{"compound": "Na2LaInCl6", "space_group": "R3", "method": "r2SCAN+rVV10", "average Bader charge of Na [e]": 0.88, "average Bader charge of La [e]": 2.12, "average Bader charge of In [e]": 0.82, "average Bader charge of Cl [e]": -0.78}
{"compound": "Cs₃LiIrO₄", "space_group": "#15", "method": "r²SCAN", "average Bader charge of Cs [e]": 0.83, "average Bader charge of Li [e]": 0.89, "average Bader charge of Ir [e]": 1.36, "average Bader charge of O [e]": -1.18}
{"compound": "YbY₂S₄", "space_group": "#122", "method": "r²SCAN", "average Bader charge of Yb [e]": 1.57, "average Bader charge of Y [e]": 2.00, "average Bader charge of S [e]": -1.39}
{"compound": "MnRhPdPt", "space_group": "#47", "method": "r²SCAN", "average Bader charge of Mn [e]": 1.02, "average Bader charge of Rh [e]": -0.19, "average Bader charge of Pd [e]": -0.21, "average Bader charge of Pt [e]": -0.62}
{"compound": "Sr4CdF10", "space_group": "I4/m", "method": "r²SCAN", "average Bader charge of Sr [e]": 1.72, "average Bader charge of Cd [e]": 1.54, "average Bader charge of F [e]": -0.84}
{"compound": "KSrAsCl₆", "space_group": "#149", "method": "r2SCAN+rVV10", "average Bader charge of K [e]": 0.87, "average Bader charge of Sr [e]": 1.63, "average Bader charge of As [e]": 1.38, "average Bader charge of Cl [e]": -0.65}
{"compound": "La₅PdSe₄", "space_group": "#139", "method": "r2SCAN+rVV10", "average Bader charge of La [e]": 1.53, "average Bader charge of Pd [e]": -1.62, "average Bader charge of Se [e]": -1.51}
{"compound": "Rb₂KCdH₅", "space_group": "#140", "method": "r²SCAN", "average Bader charge of Rb [e]": 0.78, "average Bader charge of K [e]": 0.84, "average Bader charge of Cd [e]": 0.49, "average Bader charge of H [e]": -0.58}
{"compound": "Ce₂ICl₅", "space_group": "#6", "method": "r2SCAN+U", "average Bader charge of Ce [e]": 2.08, "average Bader charge of I [e]": -0.56, "average Bader charge of Cl [e]": -0.72}
{"compound": "Sr2Rh2Br", "space_group": "P63/mmc", "method": "r2SCAN+rVV10", "average Bader charge of Sr [e]": 1.40, "average Bader charge of Rh [e]": -0.96, "average Bader charge of Br [e]": -0.89}
{"compound": "SrPd₄SnP₂", "space_group": "#123", "method": "r²SCAN", "average Bader charge of Sr [e]": 1.41, "average Bader charge of Pd [e]": -0.32, "average Bader charge of Sn [e]": 0.69, "average Bader charge of P [e]": -0.42}
{"compound": "TlCeCr₂O₈", "space_group": "#12", "method": "r2SCAN+U", "average Bader charge of Tl [e]": 0.91, "average Bader charge of Ce [e]": 2.27, "average Bader charge of Cr [e]": 2.20, "average Bader charge of O [e]": -0.95}
{"compound": "Mo₅Cr", "space_group": "#65", "method": "r²SCAN", "average Bader charge of Mo [e]": -0.05, "average Bader charge of Cr [e]": 0.25}
{"compound": "HfTi₄Sn", "space_group": "#191", "method": "r²SCAN", "average Bader charge of Hf [e]": 0.26, "average Bader charge of Ti [e]": 0.32, "average Bader charge of Sn [e]": -1.54}
{"compound": "HfPd5Ag2", "space_group": "I4/mmm", "method": "r²SCAN", "average Bader charge of Hf [e]": 1.87, "average Bader charge of Pd [e]": -0.40, "average Bader charge of Ag [e]": 0.08}
{"compound": "Mg12Ag2Ga5", "space_group": "C2/m", "method": "r²SCAN", "average Bader charge of Mg [e]": 1.35, "average Bader charge of Ag [e]": -3.15, "average Bader charge of Ga [e]": -1.99}